Simulation summary

InGaS3 in R3m, orbitals: Ga In S; r²SCAN+rVV10; S p-projected share of the lowest unoccupied states of the isolated monolayer: 18 %